Compound	Symmetry	Case	Method	Remark	Result
gallium(III) nitride	-	B–B defect pair (B_Ga–B_Ga), charge +1, C1 symmetry, local vibrational mode: the 4th highest of 13 found about its light atoms	DFT-r2SCAN	further local modes may be missing	kinetic energy distribution (KED) fraction for the more weakly contributing of 2 N atoms located 1.65 Å from the defect B 0.04; kinetic energy distribution (KED) fraction for the more weakly contributing of 2 N atoms located 1.52 Å from the defect B 0.04; tilt of the mode eigenvector away from the c axis at the defect B lying further from its nearest N neighbour 68 deg
gallium(III) phosphide	-	Si–H defect pair (Si_Ga–H_i), charge 0, C3v symmetry, local vibrational mode: the highest of 4, mainly a stretch of Si-H	DFT-r2SCAN	-	kinetic energy distribution (KED) fraction for the H atom in the defect 0.97; kinetic energy distribution (KED) fraction for the Si atom in the defect 0.03; vibration angle of the defect's H atom from a ⟨111⟩ direction 0 deg
zinc(II) oxide	-	N–Si defect pair (N_O–Si_Zn), charge +1, Cs symmetry, local vibrational mode: the 4th highest of 10	DFT-r2SCAN	-	highest single-atom kinetic energy fraction of the mode among 3 O neighbors at 1.69 Å from the defect Si atom 0.30; fraction of the mode's kinetic energy on an O atom 1.69 Å from the defect's Si (2nd largest fraction among 3 such atoms) 0.27; fraction of the mode's kinetic energy on an O atom 1.69 Å from the defect's Si (3rd largest fraction among 3 such atoms) 0.25; kinetic energy distribution (KED) fraction for the Si atom in the defect 0.09; kinetic energy distribution (KED) fraction for the N atom in the defect 0.07
indium(III) phosphide	-	P–vacancy defect pair (P_In–V_In), charge -1, Cs symmetry, local vibrational mode: the 2nd highest of 10 found about its light atoms	DFT-r2SCAN	further local modes may be missing	kinetic energy distribution (KED) fraction for the P atom in the defect 0.58; kinetic-energy fraction of the mode carried by the higher-contributing of 2 P atoms 2.29 Å from the defect's P 0.13; E_kin(atom)/E_kin(mode) for P at 2.29 Å from the defect P (smaller ratio of 2 such atoms) 0.09; modal kinetic energy fraction (one P at 2.19 Å from the defect P) 0.06; modal kinetic energy fraction (one P at 2.28 Å from the defect P) 0.05; vibration angle of the defect's P atom from a ⟨110⟩ direction 9 deg
gallium(III) arsenide	-	N–vacancy defect pair (N_As–V_Ga), charge -1, C3v symmetry, local vibrational mode: the highest of 2, 2-fold degenerate	DFT-r2SCAN	the ground state's spin is unsure; the cell may be too small	kinetic energy distribution (KED) fraction for the N atom in the defect 0.92; fraction of the mode's kinetic energy on a Ga atom 1.93 Å from the defect's N atom (largest fraction among 3 such atoms) 0.03; kinetic energy fraction of the mode localized on the 2nd largest contributor of the 3 Ga neighbors at 1.93 Å from the defect N 0.03; squared amplitude of the normalised mass-weighted eigenvector on a Ga atom 1.93 Å from the defect N, 3rd largest of 3 such values 0.03
2H-MoS2	P63/mmc	P on S's site next to a vacancy of Mo, 2H polytype, at the measured lattice, charge -3, C1 but nearly Cs symmetry, local vibrational mode: the highest of 2, mainly a stretch of S-P	DFT-r2SCAN	the structure may be metastable in r2SCAN	modal KE fraction (S neighbour, 2.08 Å from defect P) 0.49; kinetic energy distribution (KED) fraction for the P atom in the defect 0.46; fraction of the mode's kinetic energy on a Mo atom 2.46 Å from the defect's P atom 0.02; angle of the mode eigenvector to the crystallographic c axis at the defect's phosphorus atom 20 deg
cubic yttria	Ia-3, no. 206	Si–vacancy defect pair (Si_Y–V_O), charge +2, C1 symmetry, local vibrational mode: the 4th highest of 4, mostly of atoms other than the defect's Si	DFT-r2SCAN	-	kinetic energy distribution (KED) fraction for the more strongly contributing of 2 O atoms located 1.69 Å from the defect Si 0.36; kinetic energy distribution (KED) fraction for the more strongly contributing of 2 O atoms located 1.68 Å from the defect Si 0.27; kinetic energy distribution (KED) fraction for the more weakly contributing of 2 O atoms located 1.68 Å from the defect Si 0.20; kinetic energy distribution (KED) fraction for the Si atom in the defect 0.08; kinetic energy distribution (KED) fraction for the more weakly contributing of 2 O atoms located 1.69 Å from the defect Si 0.07
4H-silicon carbide	-	B–Ga defect pair (B_Si–Ga_Si), 4H polytype, charge 0, C1 symmetry, local vibrational mode: the highest of 2, mostly of atoms other than the defect's B, in a phonon gap	DFT-r2SCAN	-	mode KE fraction on one nearby C 0.38; fraction of the mode's kinetic energy on a C atom 1.70 Å from the defect's B atom 0.26; kinetic energy distribution (KED) fraction for the B atom in the defect 0.04
alpha-stannous oxide	-	H–H defect pair (H_i–H_i), charge +2, C1 symmetry, local vibrational mode: the 3rd highest of 6, a bend or wag of H across its bond to O	DFT-r2SCAN	the structure may be metastable in r2SCAN	fractional contribution to the mode's kinetic energy from the defect hydrogen atom whose nearest oxygen neighbour is further away 0.98; tilt of the mode eigenvector away from the c axis at the defect H lying further from its nearest O neighbour 88 deg
2H-WS2	P63/mmc	C on S's site next to C on S's site, 2H polytype, at the measured lattice, charge -1, D3h symmetry, local vibrational mode: the highest of 5, shared by the defect's C and C, 2-fold degenerate	DFT-r2SCAN	-	fraction of the mode's kinetic energy on the other of the two defect C atoms 0.48; fraction of the mode's kinetic energy on one of the two C atoms of the defect 0.46
monoclinic zirconium dioxide	-	Ga–N defect pair (Ga_Zr–N_O), charge +4, at a 3-fold site of O, C1 symmetry, local vibrational mode: the highest of 3, mainly a stretch of O-N	DFT-r2SCAN	the structure may be metastable in r2SCAN	kinetic energy distribution (KED) fraction for the N atom in the defect 0.57; modal KE fraction (O neighbour, 1.23 Å from defect N) 0.42
bixbyite indium(III) oxide	Ia-3, no. 206	N–N defect pair (N_O–N_O), charge +3, C2 symmetry, local vibrational mode: the only one, mainly a stretch of N-N	DFT-r2SCAN	-	fraction of the mode's kinetic energy on one of the two N atoms of the defect 0.50; fraction of the mode's kinetic energy on the other of the two defect N atoms 0.50; displacement angle θ relative to ⟨110⟩ (other N of the two in the defect) 2 deg
hexagonal lanthana	-	Si–vacancy defect pair (Si_La–V_O), charge +1, at a 4-fold site of O, C1 but nearly Cs symmetry, local vibrational mode: the 2nd highest of 3	DFT-r2SCAN	-	kinetic energy distribution (KED) fraction for the more strongly contributing of 2 O atoms located 1.71 Å from the defect Si 0.29; modal KE fraction (O neighbour, 1.73 Å from defect Si) 0.25; kinetic energy distribution (KED) fraction for the more weakly contributing of 2 O atoms located 1.71 Å from the defect Si 0.24; kinetic energy distribution (KED) fraction for the Si atom in the defect 0.19
germanium	-	C–F defect pair (C_Ge–F_i), at the measured lattice, charge -1, C2v symmetry, local vibrational mode: the 2nd highest of 3	DFT-r2SCAN	the cell may be too small	kinetic energy distribution (KED) fraction for the C atom in the defect 0.94; greater of the fractional contributions to the mode kinetic energy from the 2 Ge neighbours 2.09 Å away from the C of the defect 0.03; lesser of the fractional contributions to the mode kinetic energy from the 2 Ge neighbours 2.09 Å away from the C of the defect 0.03; vibration angle of the defect's C atom from a ⟨110⟩ direction 0 deg
anatase titania	I4_1/amd, no. 141	Y–H defect pair (Y_Ti–H_i), charge 0, C1 but nearly Cs symmetry, local vibrational mode: the highest of 2, mainly a stretch of O-H	DFT-r2SCAN	-	kinetic energy distribution (KED) fraction for the H atom in the defect 0.94; modal KE fraction (O neighbour, 0.97 Å from defect H) 0.06; angle of the mode eigenvector to the crystallographic c axis at the defect's hydrogen atom 76 deg
2H-tungsten diselenide	-	Se-site Cl, 2H polytype, at the measured lattice, charge +1, C3v symmetry, local vibrational mode: the only one	DFT-r2SCAN	may lie within the host's longitudinal optical band	kinetic energy distribution (KED) fraction for the Cl atom in the defect 0.20; fraction of the mode's kinetic energy on a W atom 2.47 Å from the defect's Cl atom (largest fraction among 3 such atoms) 0.04; kinetic energy fraction of the mode localized on the 2nd largest contributor of the 3 W neighbors at 2.47 Å from the defect Cl 0.04; squared amplitude of the normalised mass-weighted eigenvector on a W atom 2.47 Å from the defect Cl, 3rd largest of 3 such values 0.04
ordered Hf0.5Zr0.5O2	Pc, no. 7	La–N defect pair (La_Hf–N_O), polar orthorhombic phase, Hf and Zr in alternate (001) planes, charge 0, at a 4-fold site of O, C1 symmetry, local vibrational mode: the only one, mainly a stretch of O-N	DFT-r2SCAN	may lie within the host's longitudinal optical band	kinetic energy distribution (KED) fraction for the N atom in the defect 0.49; modal KE fraction (O neighbour, 1.52 Å from defect N) 0.43
cubic carbon	Fd-3m, no. 227	Sn–H defect pair (Sn_C–H_i), charge +1, nearly C3v symmetry, local vibrational mode: the highest of 2, mainly a stretch of C-H	DFT-r2SCAN	-	kinetic energy distribution (KED) fraction for the H atom in the defect 0.93; fraction of the mode's kinetic energy on a C atom 1.03 Å from the defect's H atom 0.07; vibration angle of the defect's H atom from a ⟨111⟩ direction 1 deg
quartz-type germania	-	Hf–P defect pair (Hf_Ge–P_Ge), charge +1, C1 symmetry, local vibrational mode: the 4th highest of 9, mostly of atoms other than the defect's P	DFT-r2SCAN	may lie within the host's longitudinal optical band	kinetic energy distribution (KED) fraction for the more strongly contributing of 2 O atoms located 1.55 Å from the defect P 0.55; kinetic energy distribution (KED) fraction for the more weakly contributing of 2 O atoms located 1.55 Å from the defect P 0.18; kinetic energy distribution (KED) fraction for the P atom in the defect 0.09; modal KE fraction (O neighbour, 1.53 Å from defect P) 0.07; modal KE fraction (O neighbour, 1.52 Å from defect P) 0.05
zinc-blende Si0.5Ge0.5	-	C–vacancy defect pair (C_Si–V_Si), an ordered alloy, charge +1, Cs symmetry, local vibrational mode: the highest of 3	DFT-r2SCAN	the cell may be too small; may depend on the cell's size and k-points	kinetic energy distribution (KED) fraction for the C atom in the defect 0.93; fraction of the mode's kinetic energy on a Ge atom 2.05 Å from the defect's C atom 0.04; vibration angle of the defect's C atom from a ⟨111⟩ direction 26 deg
MgO	Fm-3m	Ti on Mg's site next to interstitial H, charge -1, C3v symmetry, local vibrational mode: the highest of 2	DFT-r2SCAN	-	kinetic energy distribution (KED) fraction for the H atom in the defect 0.98; vibration angle of the defect's H atom from a ⟨111⟩ direction 1 deg
zinc-blende boron arsenide	-	vacancy–H defect pair (V_B–H_i), charge 0, C3v symmetry, local vibrational mode: the highest of 2, mainly a stretch of As-H	DFT-r2SCAN	-	kinetic energy distribution (KED) fraction for the H atom in the defect 0.99; vibration angle of the defect's H atom from a ⟨111⟩ direction 0 deg
wurtzite AlN	P63mc	B on Al's site next to Sc on Al's site, charge 0, C1 symmetry, local vibrational mode: the 2nd highest of 2, mostly of atoms other than the defect's B, in a phonon gap	DFT-r2SCAN	-	mode KE fraction on one nearby Sc 0.03
CuAu-type In0.5Ga0.5As	-	Be–vacancy defect pair (Be_Ga–V_As), In and Ga in alternate (001) planes (the real alloy is mostly random), charge +2, Cs symmetry, local vibrational mode: the 3rd highest of 3	DFT-r2SCAN	-	kinetic energy distribution (KED) fraction for the Be atom in the defect 0.92; modal KE fraction (As neighbour, 2.21 Å from defect Be) 0.03; angle of the mode eigenvector to the crystallographic c axis at the defect's beryllium atom 51 deg